DFT results

Compound; Symmetry; System; Theory; Remark; Energy of substitution [eV]
full-Heusler HfNi2Sn; Fm-3m; Nb substituting for Hf, 1 in 8; HSE06 hybrid DFT; doubtful: it includes the strain energy of another functional's geometry; 1.0
MoP; P3m1; Re_Mo, 1 in every 18 substituted; r2SCAN meta-GGA; -; 0.8
orthorhombic ZnSiN2; -; Mn_Si, 1 in every 8 substituted; HSE06 hybrid DFT; -; 4.5
AsP; -; Pb_As in a sheet, 1 in every 16 substituted; r2SCAN+SOC; doubtful: it includes the strain energy of another functional's geometry; 1.2
monoclinic double perovskite MgLa2HfO6; -; N_O (site 1 of 3), 1 in every 24 substituted; r2SCAN meta-GGA; -; 5.6
tetragonal Pt3Al; P4/mbm; Bi substituting for Al, 1 in 8; DFT (PBEsol); -; 2.9
rock-salt SnSe; Fm-3m; Ti substituting for Sn, 1 in 16; r2SCAN+rVV10; -; -0.5
Mg3Y3PtSi2; P31m; As_Si, 1 in every 12 substituted; PET-OMAD-S (machine-learned potential); -; -1.2
6R-TaSe2; R3m; Au_Ta (site 1 of 2), 1 in every 8 substituted; PET-MAD-S 1.6 (machine-learned potential); doubtful: it includes the strain energy of another functional's geometry; 3.1
Hf2TaNb3N6; P3m1; Zr_Hf (site 1 of 2), 1 in every 8 substituted; r2SCAN+rVV10; -; 0.0
IrIn3; Cmcm; Sn substituting for In (3-fold site), 1 in 18; DFT (PBEsol); -; 0.0
CsLi2Br3; P-4m2; I_Br (4-fold site), 1 in every 24 substituted; DFT-LDA; doubtful: it includes the strain energy of another functional's geometry; 0.6
IrRh2Pt; P4/mmm; Mn substituting for Rh, 1 in 16; r2SCAN+rVV10; -; -1.1
β-SnTe; -; Fe_Sn, 1 in every 16 substituted; r2SCAN meta-GGA; doubtful: the cells may differ in a second way, such as a distortion that only some of them made, so their differences needn't come from the stated change; 1.2
NaH2I; P2_1/m; Br_I, 1 in every 8 substituted; SCAN+rVV10; doubtful: it includes the strain energy of another functional's geometry; -0.5
Mg3RhPd2Ga3; P-62m; Li_Mg, 1 in every 9 substituted; TM; doubtful: it includes the strain energy of another functional's geometry; 0.3
Pt2In3; P-3m1; Be substituting for In (11-fold site), 1 in 18; SCAN; doubtful: it includes the strain energy of another functional's geometry; 0.7
ScGe2TaO8; I-4m2; Cl substituting for O (site 1 of 2), 1 in 32; SOGGA; doubtful: it includes the strain energy of another functional's geometry; 4.2
Sn3Ge2Si; Pmm2; P substituting for Si (site 1 of 2), 1 in 4; DFT-LDA; doubtful: it includes the strain energy of another functional's geometry; 0.2
RuZn4; I4/m; Cd_Zn, 1 in every 20 substituted; HSE06 hybrid DFT; -; 0.6
SrMgCu2Si2; P-3m1; Ag substituting for Mg, 1 in 4; BLYP; doubtful: it includes the strain energy of another functional's geometry; 1.2
MgBi2Te4; -; Zr_Bi in a sheet, 1 in every 8 substituted; r2SCAN+rVV10; doubtful: it includes the strain energy of another functional's geometry; -1.3
Rh4Zn2SnSi; P4/mmm; Bi_Sn, 1 in every 4 substituted; DFT-LDA; doubtful: it includes the strain energy of another functional's geometry; 1.7
Au2Sn2Sb; Cmc2_1; Cd_Sn (next to 3 Au and 1 Sb), 1 in every 12 substituted; PET-OMAD-S (machine-learned potential); -; 0.0